Simulation summary

RPA+ on r2SCAN's orbitals gives diffusion of the Zr_{Ti}-Vac_{Ti} complex in rutile TiO2 (q=-4) (remark: this method missed its lab check) a migration energy along the [0 0 1] direction of 2.17 eV.
HSE06 gives H migration by the interstitial mechanism in HfSiO4 (zircon-type, charge -1) (remark: this method missed its lab check) a migration barrier in all three dimensions of 0.45 eV.
HSE06 gives N migration by the interstitial mechanism in Ge in Fd-3m (diamond-cubic, charge +1) (remark: The final single points moved r2SCAN's barrier by -0.13 eV, so it depends on the k-points, or on which electronic state a run finds) an energy barrier for three-dimensional migration of 0.86 eV.
HSE06 gives Cr migration by the interstitial mechanism in CdTe (zinc-blende, charge +1, unpaired electrons: 5) (remark: The lowest form's or the saddle's largest moves, in the smaller cell and then in HSE06, add up to over 0.8 Å, so HSE06's value is less sure; this method missed its lab check) a migration barrier in all three dimensions of 0.23 eV.
r2SCAN gives diffusion of the Al_{Si}-Vac_{Si} complex in 3C-SiC (q=-2, unpaired electrons: 3) (remark: The lowest form has the vacancy as far from the guest as the definition allows, so they may repel, and be kept together only by the definition; If the spin changes on the way, to 1 unpaired electrons, the barrier in r2SCAN could be as low as 3.68 eV; If the spin changes on the way, to 1 unpaired electrons, the barrier in HSE06 could be as low as 3.61 eV) an energy barrier for three-dimensional migration of 3.83 eV and an energy of the highest-lying transition state in which the impurity atom moves of 2.80 eV.
HSE06 gives S_{i} diffusion in rock-salt MgO (q=+2) (remark: this method missed its lab check) an activation energy for migration in the (1 1 1) plane of 0.66 eV.
HSE06 predicts that N migration by the interstitial mechanism in Y2O3 (bixbyite, charge -3) (remark: In r2SCAN a form with the displaced host atom further from the guest, or the host further rearranged, lies up to 0.3 eV below the lowest compact form; this method missed its lab check) has a migration barrier in all three dimensions of 2.13 eV.
r2SCAN gives As_{i} diffusion in ordered crystalline InGaZnO4 (q=+3) (remark: this method missed its lab check) a migration energy along the [0 1 0] direction of 1.50 eV.
HSE06 gives Mo migration by the interstitial mechanism in BN (hexagonal, charge +2, unpaired electrons: 2) (remark: this method missed its lab check) an activation energy for migration in the (0 0 1) plane of 1.80 eV.
r2SCAN predicts that diffusion of the Se_{Te}-Vac_{Te} complex in zinc-blende ZnTe (q=0) has an energy barrier for three-dimensional migration of 2.02 eV and an energy of the highest-lying transition state in which the impurity atom moves of 1.77 eV.
r2SCAN gives Si migration by the vacancy mechanism in AlN (wurtzite, on Al's site, paired with a vacancy of Al, charge -2) (remark: this method missed its lab check) an activation energy for migration in the (0 0 1) plane of 3.32 eV.
HSE06 predicts that interstitial vanadium diffusion in diamond-cubic Si (q=0, unpaired electrons: 1) (remark: If the spin changes on the way, to 5 unpaired electrons, the barrier in r2SCAN could be as low as 1.18 eV; In HSE06 the form with 5 unpaired electrons is 0.09 eV lower, and its own barrier is 1.00 eV; If the spin changes on the way, to 3 unpaired electrons, the barrier in r2SCAN could be as low as 1.38 eV; If the spin changes on the way, to 3 unpaired electrons, the barrier in HSE06 could be as low as 1.12 eV) has an energy barrier for three-dimensional migration of 1.52 eV.
r2SCAN predicts that Co_{i} diffusion in zinc-blende GaAs (q=+1, unpaired electrons: 2) (remark: The search reached its limit of time before it had tried every likely hop, so a lower path is likelier than usual) has a migration barrier in all three dimensions of 0.54 eV.
HSE06 gives Si_{i} diffusion in ordered ferroelectric Hf0.5Zr0.5O2 (q=+4) a migration energy along [1 0 0] of 2.06 eV.
HSE06 predicts that Mg migration by the interstitial mechanism in Al2O3 (θ-phase, charge +2) (remark: this method missed its lab check) has a migration energy along the [0 1 0] direction of 0.47 eV.
r2SCAN predicts that Ru_{i} diffusion in garnet Y3Al5O12 (q=+1, unpaired electrons: 1) has a migration energy along [1 1 1] of 0.87 eV and an upper limit of the migration energy for three-dimensional diffusion of 0.97 eV.